DFT results

HLE16 run on AuAlSe2 (space group P42/m) finished: directionally averaged hole effective mass (harmonic mean) = 0.980 m_0
vdW-DF2 run on Br4Cs2F2GeSn (space group #6) finished: directionally averaged hole effective mass (harmonic mean) = 1.339 m_0
r2SCAN+D3(BJ) run on InSiTe3 (space group R-3) finished: directionally averaged hole effective mass (harmonic mean) = 0.621 m_0, highest zone-center phonon frequency of the computed cell = 485.9 cm⁻¹
MS0 run on Ge2SrTe3 (space group #164) (remark: doubtful) finished: directionally averaged hole effective mass (harmonic mean) = 0.270 m_0
r2SCAN run on GeMg2Se6Si (space group #146) finished: directionally averaged hole effective mass (harmonic mean) = 0.523 m_0
PBEsol run on AsBa2O6Sb (space group #225) (remark: doubtful) finished: directionally averaged hole effective mass (harmonic mean) = 0.572 m_0
r2SCAN run on Ag2B2SeTe3 (space group #5) finished: directionally averaged hole effective mass (harmonic mean) = 0.225 m_0, highest zone-center phonon frequency of the computed cell = 546.0 cm⁻¹
WC run on BrPbTeTl (space group #160) finished: directionally averaged hole effective mass (harmonic mean) = 0.479 m_0
PBEsol run on BaBi2O2S3Sr (space group #8) finished: directionally averaged hole effective mass (harmonic mean) = 0.612 m_0, Voigt–Reuss–Hill shear modulus = 24.21 GPa, Hill Young's modulus EH = 62.13 GPa, Poisson's ratio (Hill) = 0.283, isotropic aggregate VP = 3.607 km/s
HLE17 run on C5Si4Ti (space group #82) (remark: doubtful) finished: directionally averaged hole effective mass (harmonic mean) = 1.339 m_0
PBEsol run on F6LiPtRb (space group #149) (remark: doubtful) finished: directionally averaged hole effective mass (harmonic mean) = 6.660 m_0
PBEsol run on BaLaO6SrTa (space group #8) (remark: doubtful) finished: directionally averaged hole effective mass (harmonic mean) = 3.187 m_0
PBEsol run on Br4K2NaTl (space group #65) finished: directionally averaged hole effective mass (harmonic mean) = 1.997 m_0, Voigt–Reuss–Hill shear modulus = 8.46 GPa, Hill Young's modulus EH = 21.92 GPa, highest zone-center phonon frequency of the computed cell = 148.4 cm⁻¹, ΔE_mix vs. Cmmm NaTl3Br4 and Cmmm NaK3Br4 = -3.522 meV atom⁻¹, Poisson's ratio (Hill) = 0.295
LDA run on CdGeNa2Se4 (space group #82) (remark: doubtful) finished: directionally averaged hole effective mass (harmonic mean) = 0.459 m_0
r2SCAN run on O2SeSrZr (space group #99) (remark: doubtful) finished: directionally averaged hole effective mass (harmonic mean) = 0.988 m_0
r2SCAN run on AlB2GaP4 (space group #38) finished: directionally averaged hole effective mass (harmonic mean) = 0.277 m_0
N12 run on CaRa3Se3Sr2Te3 (space group #8) finished: directionally averaged hole effective mass (harmonic mean) = 0.434 m_0
r2SCAN run on Na2AgAsSe4 (space group I-4) finished: directionally averaged hole effective mass (harmonic mean) = 1.880 m_0
LDA run on BrHSTl2 (space group #11) finished: directionally averaged hole effective mass (harmonic mean) = 0.826 m_0
SG4 run on AlH2I5 (space group #1) (remark: doubtful) finished: directionally averaged hole effective mass (harmonic mean) = 3.221 m_0
optB86b-vdW run on Mg3Cd2ZnTe6 (space group P3m1) finished: directionally averaged hole effective mass (harmonic mean) = 0.316 m_0
r2SCAN run on Cu2CaCl4 (space group P-42m) (remark: doubtful) finished: directionally averaged hole effective mass (harmonic mean) = 2.892 m_0
AK13 run on CsCaTlF4 (space group I4mm) finished: directionally averaged hole effective mass (harmonic mean) = 2.323 m_0
PBEsol+D3 run on Mg5S4Te (space group I-4m2) finished: directionally averaged hole effective mass (harmonic mean) = 0.605 m_0
r2SCAN run on BiLiSr (space group #187) finished: directionally averaged hole effective mass (harmonic mean) = 0.369 m_0
vdW-DF-C09 run on BaZrS3 (space group R-3c) finished: directionally averaged hole effective mass (harmonic mean) = 0.318 m_0
SCAN run on CsLaSe2 (space group #164) finished: directionally averaged hole effective mass (harmonic mean) = 0.705 m_0
AM05+U run on AgHg2I5 (space group P1) finished: directionally averaged hole effective mass (harmonic mean) = 1.250 m_0
MVS run on Ag4In3GaO8 (space group P-3m1) (remark: doubtful) finished: directionally averaged hole effective mass (harmonic mean) = 2.446 m_0
r2SCAN+D3(BJ)-ATM+SOC run on As4BGa2In (space group #8) (remark: doubtful: the gap is so narrow that the bands may be inverted) finished: directionally averaged hole effective mass (harmonic mean) = 0.080 m_0
PBEsol run on Ge2O8TaY (space group #119) finished: directionally averaged hole effective mass (harmonic mean) = 2.587 m_0, Voigt–Reuss–Hill shear modulus = 83.81 GPa, Hill Young's modulus EH = 220.5 GPa, elastic stiffness coefficient c11 = 354.3 GPa, elastic stiffness coefficient c12 = 68.69 GPa
r2SCAN+D3(BJ)-ATM run on Ca2O6ScTa (space group #148) finished: directionally averaged hole effective mass (harmonic mean) = 0.754 m_0